Compound & Symmetry & Theory & Mean electron mass [m_e] \\
\hline
TlClO3 & R3m & r²SCAN & 0.67 \\
SnMnF6 & #149 & r²SCAN+U & 0.60 \\
Ba2P2S6 & #14 & r²SCAN+rVV10 & 1.40 \\
stannite ZnCu2SiSe4 & - & r²SCAN & 0.14 \\